We ran r²SCAN on AgZrSi₂ [P4/nmm] and found that its near-Fermi-level density of states (DOS, window half-width ≈ 0.2 eV) is 0.415 states/eV per atom, its G_VRH is 76.41 GPa, its Hill-averaged Young's modulus is 190.4 GPa, its C11 is 222.1 GPa, its C12 is 106.5 GPa and its C13 is 78.55 GPa.

When RuB [Immm] is calculated with PBEsol, the near-Fermi-level density of states (DOS, window half-width ≈ 0.2 eV) is 0.295 states/eV per atom, the mean Fermi velocity ⟨vF⟩ is 6.385 10⁵ m/s, the G_VRH is 157.7 GPa, the Hill-averaged Young's modulus is 404.9 GPa, the ν_VRH is 0.284 and the speed of sound (longitudinal, polycrystalline) is 7.543 km s⁻¹.

When CuPd [R3̄m] (at 9 GPa) is calculated with HSE06, the near-Fermi-level density of states (DOS, window half-width ≈ 0.2 eV) is 0.290 states/eV per atom and the mean Fermi velocity ⟨vF⟩ is 10.31 10⁵ m/s.

We ran M11-L on Au₂Pd₃Sr [P6/mmm] and found that its near-Fermi-level density of states (DOS, window half-width ≈ 0.2 eV) is 0.258 states/eV per atom.